DFT results

Ti3AlN (space group Cmcm) | r²SCAN (remark: metallic, and in good metals electrons carry most of the heat) | B/G 1.42 | longitudinal wave speed c$_L$ 8.27 km/s | transverse acoustic velocity 4.98 km/s | average elastic wave velocity v$_m$ 5.51 km/s | Debye temperature 684 K | minimum phonon thermal conductivity 1.8 W/m-K
Sr3Ni4Al2 (space group C2/m) | r²SCAN (remark: metallic, and in good metals electrons carry most of the heat) | B/G 2.02 | longitudinal wave speed c$_L$ 4.05 km/s | transverse acoustic velocity 2.21 km/s | average elastic wave velocity v$_m$ 2.47 km/s | Debye temperature 264 K | minimum phonon thermal conductivity 0.61 W/m-K